Computed values

PBE0-D3(BJ)/SMD//B3LYP-D4 run on aqueous cleavage of the Al-O bond of Al(OH)2(H2O)-OSi(OH)3 (a cluster model of a silicate of Al) by oxalic acid, microsolvated by 3 extra waters, 1 mol/L etchant, metal binds the entering ligand first (remark: this method missed its lab check; includes the metal's uptake of water; the metal may hold too few waters; forms with a further bridge, which can be much lower, were left out) finished: free energy of intermediate 3 with respect to the isolated reactants at 25 °C (bond not yet cleaved, metal bearing a new group other than water) = -56.2 kJ/mol, G_rel of the 4th TS (Al–O bond-breaking step, 25 °C, separated reactants as reference) = -35.5 kJ/mol, Gibbs free energy change from the separated reactants to the product complex at 25 °C = -52.1 kJ/mol
r2SCAN run on amorphous multicomponent oxide with In, Ga and Zn cations in a mole ratio of 2:3:1, Ga atom (bonded to 5 O; 3.80 Å from the defect) at interstitial H (charge -1; as H on metal; nearest metals Zn at 1.6 Å, Ga at 2.6 Å, Ga at 2.7 Å, Ga at 3.1 Å and Ga at 3.1 Å) (remark: not checked against measurements; a learned potential made the glass; usually not the lowest form at this charge; without the cell's charged background, about 0.2 eV higher per unit of positive charge; with the core hole its sign may differ) finished: initial-state Ga 1s binding energy relative to the average for gallium in the defect-free film = -0.17 eV, Ga 1s binding energy shift in the initial-state approximation, relative to the same atom without the defect = -0.19 eV
r2SCAN+rVV10 run on wurtzite AlN with La on 8.33% of the cation sites, (0001) film at +3% biaxial strain, one quasi-random Al44La4N48 cell, single domain (remark: this method missed its lab check) finished: piezoelectric strain coefficient d33,f of a clamped thin film, normal to the film plane = 8.13 pm/V
r2SCAN+rVV10 run on Rh adatom on freestanding 1H-MoS2 (monolayer) with a triple S-column vacancy around one ring, relaxed adsorption geometry finished: Bader effective charge of Rh, positive for electron loss = -0.43 e, Hirshfeld spin moment of Rh = 0.53 Bohr magnetons, total magnetization = 1 Bohr magnetons, shortest Rh-Mo distance = 2.43 Å
r2SCAN ΔSCF on r2SCAN+rVV10 geometries run on hydroxyl-terminated wurtzite ZnO(0001) with bridging OH at a surface density of 5.6 nm⁻², O atom (in C2H5O3Zn; bonded to O and Zn) of the adsorbed product of the step O-ZnEt* + O3 → O-Zn(OOOEt)* (earlier: ZnEt2 binds at O-H and loses Et as C2H6), θ = 0.92 nm⁻² (remark: its lab check passed, but had no case like this; the slab has an unscreened polarization field; the product may have lower forms) finished: core-hole screening contribution to the O 1s BE shift relative to the substrate signal = 0.92 eV
PBEsol run on the asymmetric 51.7° grain boundary (6 -8 5)/(2 0 -1) (Σ25) in bcc Mo (remark: not checked against measurements) finished: grain boundary formation energy = 1.97 J m⁻²
r2SCAN+rVV10 run on methylated amorphous SiO2 (a model of SiOCH), with 2.8 Si-CH3 and 1.4 OH per nm², reaction [C8H17O3P]H* + Ru(EtCp)2 → [C8H17O3P]Ru(EtCp)* + EtCpH (Ru(EtCp)2 = bis(ethylcyclopentadienyl)ruthenium) at a full inhibitor layer of octylphosphonic acid (bound by OctPO3H2 + OH* → PC8H18O3* + H2O; 0.7 per nm²), 1.45 nm² cell (remark: not checked against measurements; an unconfirmed saddle; one patch of a glass that a learned potential made; the slab may have a lower form) finished: ETS − E(separated reactants) = 1.20 eV, activation energy from the adsorbed state = 2.09 eV
ωB97M(2)//PBE0-D3(BJ) run on the gas-phase reaction Ti(N(CH3)2)3Cp → Ti(CH3NCH2)(N(CH3)2)Cp + HN(CH3)2 (remark: the same calculation in ωB97M-V missed its lab check on main-group barriers; the saddle lies below the separated products) finished: activation enthalpy ΔH‡ at 298 K, one step = 117.8 kJ/mol
r2SCAN+rVV10 run on Cl-terminated Si(100)-(2×1) (one Cl per dimer atom), etch step (*Si)2(*SiCl)SnCl + HCl(g) → (*Si)(*SiCl)SnCl2 + *SiH (HCl breaking the Sn-Si back bond; Sn in place of the reacting Si atom), simulation cell of 1.18 nm² finished: r(Sn–Cl) (newly formed bond, product) = 2.34 Å, r(Si–H) (newly formed bond, product) = 1.48 Å
PBEsol on r2SCAN+rVV10 geometries run on unsupported (001) nanosheet comprising 8 cationic layers of t-HfO2 (P42/nmc), indexed using lattice constants 3.6 × 3.6 × 5.2 Å, uncoated, variable-cell relaxation in plane, as-cut area basis (remark: not checked against measurements; the film left that phase as it relaxed, and what it became depends on the search) finished: surface excess energy per unit area relative to the parent crystal, averaged over both sides = 0.875 J m⁻², energy with respect to the bulk monoclinic (P21/c) phase = 308.5 meV per cation, unsigned vacuum potential jump ΔV_vac between opposite faces = 0.00 eV
B2GP-PLYP-D3(BJ)//ωB97X-D3(BJ) run on gas-phase dissociative ionization e⁻ + PMe2(OSiMe3) → PMe(OSiMe3) + CH3⁺ + 2 e⁻ (remark: not checked against measurements) finished: 0 K thermochemical limit for the reaction = 12.75 eV
r2SCAN+rVV10//rev-vdW-DF2 run on reaction of adsorbed cyclo[CCHCH2CH(O)CHCH] with adsorbed O to adsorbed cyclo[CCHCHCH(O)CHCH] and OH on Ru(10-15) (remark: not checked against measurements) finished: surface reaction energy ΔE, each adsorbate in its own cell = -0.14 eV
r2SCAN+rVV10 run on Ga-doped tetragonal (P42/nmc) Hf0.5Zr0.5O2 with Ga on 6.25% of cation sites and compensating vacancies on 1.56% of O sites, film constrained in plane to the (111) net of the polar phase, biaxially strained by 0%, own lowest-energy orientation, alloy modeled by one Hf15Zr15Ga2O63 SQS (remark: the tetragonal cell is distorted, and is tetragonal only on average) finished: effective CN of Ga = 4.0, average bond distance of Ga to its bonded neighbors = 1.892 Å, effective CN of Hf = 6.3, average bond distance of Hf to its bonded neighbors = 2.122 Å, effective CN of Zr = 6.5, average bond distance of Zr to its bonded neighbors = 2.147 Å
r2SCAN run on an extra Ru atom in amorphous AlN, charge +4, mean over cells' lowest sites (remark: this method missed its lab check; a learned potential made the glass) finished: distance between Ru and the closest atom = 1.94 Å
optB88-vdW//rev-vdW-DF2 run on reaction Ti(CH3CH(CH3)O)2* → Ti(CH3CH(CH3)O)* + CH3CH(CH3)O* on Al-terminated Al3Ti(110) (remark: the same calculation in rev-vdW-DF2 missed its lab check; the program warned about an electronic state) finished: forward activation barrier from the adsorbed reactant = 1.14 eV
HSE06 on r2SCAN+rVV10 geometries run on the 180° domain wall on (11-20) in wurtzite Al0.667Sc0.333N, the armchair inversion boundary, one random arrangement of 240 sites (remark: not checked against measurements) finished: DW energy = 213 mJ/m², mean energy barrier for one-step propagation of a planar domain wall = 156 mJ/m²